Simulation summary

SOGGA run on orthorhombic Mg2ZnO3 (Cmmm), neutral O vacancy (V_O) (site 2 of 4), 48-atom cell, from the pure elements (remark: doubtful: it includes the strain energy of another functional's geometry) finished: E_form = 5.51 eV
DFT (LDA) run on rhombohedral In6NP4As (R3), neutral As antisite on the In site (As_In) (site 1 of 4), 24-atom cell, from the pure elements (remark: doubtful: it includes the strain energy of another functional's geometry) finished: E_form = 1.61 eV
hybrid DFT (HSE06) run on monoclinic In6GaAs2Sb5 (Cm), neutral Sb vacancy (V_Sb) (site 5 of 5), 42-atom cell, from the pure elements (remark: doubtful: it includes the strain energy of another functional's geometry) finished: E_form = 2.67 eV
PET-MAD-S 1.6 (machine-learned potential) run on Pd3Cu3Sn2 (Pmm2), neutral Cu-on-Pd antisite (site 2 of 2), 32-atom cell, from the pure elements finished: E_form = 0.62 eV
PET-OMAD-S (machine-learned potential) run on monoclinic Mg2Cd3S3Te2 (Cm), neutral H interstitial (H_i), 30-atom cell, from the pure elements finished: E_form = 0.69 eV
DFT (r2SCAN) run on orthorhombic Hf2Pt2AlSb (Fdd2), neutral Sb antisite on the Al site (Sb_Al), 24-atom cell, from the pure elements finished: E_form = 2.12 eV
r2SCAN+D3(BJ)-ATM+SOC run on triclinic Sr3AuSn3 (P-1), neutral Au antisite on the Sn site (Au_Sn) (next to 2 Sn), 28-atom cell, from the pure elements (remark: doubtful: it includes the strain energy of another functional's geometry) finished: E_form = 0.54 eV
hybrid DFT (HSE06) run on triclinic BaVSnF6 (P1), neutral native Sn interstitial (Sn_i), 27-atom cell, from the pure elements (remark: doubtful: it includes the strain energy of another functional's geometry) finished: E_form = 4.30 eV
DFT (r2SCAN) run on cubic FeNi3S4 (P-43m), neutral Fe vacancy (V_Fe), 32-atom cell, from the pure elements (remark: doubtful) finished: E_form = 1.88 eV
DFT (PBEsol) run on trigonal CaMgIn (P31m), neutral Mg vacancy (V_Mg), 27-atom cell, from the pure elements finished: E_form = 1.41 eV
hybrid DFT (HSE06) run on hexagonal Mg14ZnGa (P-6m2), neutral Mg vacancy (V_Mg) (next to 10 Mg and 2 Zn), 48-atom cell, from the pure elements (remark: doubtful: it includes the strain energy of another functional's geometry) finished: E_form = 0.58 eV
hybrid DFT (HSE06) run on AlSCl, neutral Al vacancy in a sheet, 36-atom cell, from the pure elements (remark: doubtful: it includes the strain energy of another functional's geometry) finished: E_form = 6.86 eV